Crystal & System & Functional & Remark & ⁶⁷Zn quadrupole coupling constant (C_Q) [MHz] & Quadrupolar asymmetry parameter ηQ \\
\hline
a-InGaZnO₄ cooled at a rate of 3 × 10¹² K/s & Zn atom (bonded to 4 O; 2.86 Å from the defect) at an O vacancy holding one H (charge +1; as H on metal; the missing O was bonded to 3 In; nearest metals In at 2.1 Å, In at 2.1 Å, In at 2.2 Å, Zn at 2.9 Å and Ga at 3.4 Å) & r2SCAN meta-GGA & such values missed their lab check; a learned potential made the glass & 21.1 & 0.55 \\